| compound | space group | case | functional | result | expt. |
|---|---|---|---|---|---|
| Ba2BiH | P4/nmm | - | r²SCAN | mass per unit volume 6.03 g cm⁻³; energy relative to competing phases -40 meV per atom; atomisation energy per atom 3.20 eV atom⁻¹ | - |
| Ni2TeSe | P-6m2 | - | r²SCAN linear response | Curie-Weiss temperature from linear response -461 K | - |
| LuBiO4 | P2/c | - | GGA-PBE | shear modulus G 35 GPa; E 96 GPa | - |
| CoV2O5F2 | C2/m | - | r²SCAN+U | V/N 11.5 Å3/atom | - |
| LiZnPS4 | I4_1 | - | r²SCAN | magnetic moment per atom 0.00 Bohr magnetons per atom | - |
| Ce2NpO6 | P-3m1 | - | r²SCAN | mass per unit volume 8.47 g cm⁻³; energy relative to competing phases 0 meV per atom; atomisation energy per atom 6.97 eV atom⁻¹ | - |
| LiLuGe2O6 | R3 | - | r²SCAN | magnetic moment per atom 0.00 Bohr magnetons per atom | - |
| CaCoOsSi2 | I-4m2 | - | r²SCAN | bulk modulus B_0 129 GPa | - |
| CsNbF6 | R-3 | - | PBE0 | magnetic moment per atom 0.00 Bohr magnetons per atom | - |
| RbAuF4 | P4_2/m | - | PBE0 | calculated min. direct gap 5.93 eV; mass per unit volume 3.35 g cm⁻³; energy relative to competing phases 41 meV per atom | RbAuF4 (KBrF4 type, I4/mcm): density 5.25 g/cm³ (powder, X-ray density) |
| Li3Sc3Pt2Sn3 | Imm2 | - | r²SCAN | V/N 18.1 Å3/atom | - |
| LaVO2N | C2 | - | r²SCAN | calculated min. direct gap 0.48 eV | - |
| LiMn2F5 | P-1 | - | GGA-PBE | V/N 12.5 Å3/atom | - |
| CaCo3Ni2 | P6/mmm | - | r²SCAN | ΔE_f 0.04 eV atom⁻¹ | - |
| K2TlBi | Fm-3m | - | r²SCAN+rVV10 | magnetic moment per atom 0.00 Bohr magnetons per atom | - |
| FeO | I4/m | - | r²SCAN+U | ΔE_f -1.26 eV atom⁻¹ | FeO (wustite, Fm-3m): formation enthalpy -63.7 kcal/mol (298 K) |
| Mg(OH)2·2H2O | I-4m2 | - | r²SCAN+D3 | ΔE_f -1.39 eV atom⁻¹ | - |
| NaTl2Bi | Fm-3m | - | r²SCAN | mass per unit volume 8.76 g cm⁻³; energy relative to competing phases 13 meV per atom; atomisation energy per atom 2.07 eV atom⁻¹; electronic density of states at the Fermi level N(E_F) 0.06 per eV per atom | - |
| TcMn2 | Cmcm | - | r²SCAN | mass per unit volume 8.22 g cm⁻³; atomisation energy per atom 4.24 eV atom⁻¹; electronic density of states at the Fermi level N(E_F) 0.606 per eV per atom | - |
| FeTaO4 | I4_1md | element: Fe | r²SCAN+U+V (U and V by linear response) | r2SCAN+U+V max. site moment 4.04 Bohr magnetons | - |
| Au2AlCrO4 | R-3m | - | r²SCAN+U | ΔE_f -1.86 eV atom⁻¹ | - |
| Na5BiUO8 | Pmmm | - | r²SCAN | calculated min. direct gap 2.17 eV | - |
| TiTcSi | Pnma | - | r²SCAN | calculated band gap 0.00 eV | - |
| TlPt2S3 | P-3m1 | - | r²SCAN+rVV10 | mass per unit volume 8.98 g cm⁻³; energy relative to competing phases -34 meV per atom; atomisation energy per atom 4.50 eV atom⁻¹ | - |
| PbI2 | P-62c | - | GGA-PBE | magnetic moment per atom 0.00 Bohr magnetons per atom | - |
| O3-NaCrO2 | - | - | r²SCAN+U | V/N 10.2 Å3/atom | - |
| Fe5Rh7 | P4/mmm | - | r²SCAN | mass per unit volume 10.17 g cm⁻³; energy relative to competing phases 37 meV per atom; atomisation energy per atom 5.28 eV atom⁻¹; electronic density of states at the Fermi level N(E_F) 0.65 per eV per atom | - |
| CaLaFeH5 | Imm2 | - | HSE | calculated band gap 0.65 eV | - |
| CsAgCu2Te2 | P-1 | - | HSE06 with spin-orbit coupling | HSE06 direct–fundamental gap difference including SOC 0.00 eV; decrease in the HSE06 bandgap on including SOC 0.12 eV | - |
| Mg(OH)2·H2O | P1 | - | a switching path (energies and Berry phases in r²SCAN+rVV10) | theoretical polarization switching field 318.0 MV/cm | - |
| Li5Nb3O6F2 | Cm | no spin | r²SCAN | V/N 10.5 Å3/atom | - |
| Ni4SnP3 | Pmn2_1 | - | r²SCAN | V/N 13.4 Å3/atom | - |